{"formula": "InGaZnO4 (amorphous, quench rate = 270 K/ps)", "case": "Zn atom (bonded to 4 O; 3.47 Å from the defect) at an O vacancy (charge 0; the missing O was bonded to 2 Ga and 1 Zn; nearest metals Zn at 1.6 Å, Ga at 1.8 Å, Ga at 1.8 Å, Zn at 3.2 Å and In at 3.4 Å)", "xc": "r2SCAN", "remark": "such values missed their lab check; a learned potential made the glass", "quadrupole coupling C_Q of ⁶⁷Zn [MHz]": 21.4, "field-gradient asymmetry η": 0.74}